Crystal; Symmetry; Case; measured; Method; Remark; Result
diamond-cubic Ge; Fd-3m, cubic; (0 0 1) slab, hydrogen-terminated film, 10.1 Å thick; -; DFT (LDA); -; electron affinity 4.2 eV
chalcopyrite CuInS2; I-42d, tetragonal; (1 1 0) slab, slab thickness = 3.9 Å; bulk CuInS2 (chalcopyrite, I-42d): band gap = 1.5 eV; DFT (PBEsol); -; computed minimum vertical band gap 1.324 eV
tetragonal Ga3 Ta2; P4/m, tetragonal; (1 0 0) slab, slab thickness = 22.1 Å; -; DFT (r2SCAN); -; work function Φ 4.0 eV
InGaAl2N4; Cm; (010) surface, 6.5 Å film; -; DFT (LDA); doubtful: it includes the strain energy of another functional's geometry; specific surface energy 2.0 J m-2
orthorhombic Nb1 O8 Zr3; Pmm2, orthorhombic; point defect V(Zr)[0] (site 1 of 2), supercell of 24 atoms; -; DFT (PBE); -; "mean outward displacement of first-shell atoms from the defect site 0.274 Å; largest host-atom relaxation distance 1.104 Å"
Nb2Se3Te; P3m1; neutral Te-on-Se antisite (site 2 of 3), under +1% of biaxial strain in the (0001) plane, 24-atom cell; -; r2SCAN+rVV10; -; D(E) averaged from about 0.4 eV below to about 0.4 eV above EF 0.626 states/eV per atom
monoclinic Ag2 Mg1; C2/m, monoclinic; (1 1 0) slab, slab thickness = 5.9 Å; -; DFT (PBE); -; work function Φ 3.9 eV
rhombohedral C1 Ge1 Si2; R3m, rhombohedral; point defect P(Ge), 1 out of 7; -; DFT (PBEsol); doubtful: it includes the strain energy of another functional's geometry; substitution energy -0.9 eV
rhombohedral F4 K1 Y1; R-3m, rhombohedral; (11-20) slab, slab thickness = 8.1 Å; -; SevenNet-l3i5 (machine-learned potential); -; specific surface energy 0.4 J m-2
trigonal As2 Ga3 Sb1; P3m1, trigonal; (11-20) slab, slab thickness = 6.3 Å; -; AM05; -; electron affinity 4.5 eV
tetragonal B1 Ni2; I4/mcm, tetragonal; (1 0 0) slab, slab thickness = 7.4 Å; -; DFT (PBEsol); -; work function Φ 4.5 eV
Sb; -; (10-11) slab, approx. thickness 11 Å, As instead of the outermost Sb; -; DFT (PBE); doubtful: a label or description may not fit the structure that was computed; work function Φ 5.0 eV